Compound; Symmetry; Theory; Plasma frequency ωp [eV]; Fermi velocity vF (rms) [×10⁵ m/s]; Resistivity–mean free path product (ρλ) [×10⁻¹⁶ Ω m²]; Smallest principal plasma frequency [eV]; Maximum plasma energy ħω_p [eV]; Figure of merit ρλ along the optimal transport axis [×10⁻¹⁶ Ω m²]
Ge1 Ho1 Ti1; #129; r²SCAN; 2.83; 4.12; 26.2; 1.67; 3.26; 20.0
Au1 Pd8 V2; #12; r²SCAN; 2.31; 2.04; 20.9; 2.18; 2.43; 19.4
TiCu2P; I41/amd; r²SCAN; 3.12; 3.06; 17.6; 2.71; 3.31; 15.5
Hf1 Ni2 Si2; #139; r²SCAN; 5.52; 5.79; 9.72; 4.80; 6.73; 7.16
Pt1 Rh2 Zn8; #71; r²SCAN; 5.26; 7.21; 13.4; 3.73; 6.45; 9.56
Zr2Sb; I4/mmm; r²SCAN; 3.62; 4.27; 17.4; 2.50; 4.07; 14.3
Pd5 Sn2 Y1; #71; r²SCAN; 4.15; 5.59; 17.6; 2.91; 5.09; 11.5
Ir2 Ni1 Pd1; #166; r²SCAN; 7.18; 5.10; 5.33; 6.45; 7.52; 5.12